CO$_2$(ads) → CO(ads) + O(ads) on Si-terminated tetragonal WSi$_2$(112) by RPBE//rev-vdW-DF2 (remark: not checked against measurements; the surface itself rearranges) → ΔE of reaction with adsorbates at infinite separation 0.00 eV
dechlorination step TiCpCl3* + AlI$_2$* → TiCpCl2* + AlClI$_2$* on the Al termination of Al$_3$Ti(110) by optB88-vdW//rev-vdW-DF2 (remark: this method puts whole depositions too far uphill) → ΔE of reaction with adsorbates at infinite separation -0.87 eV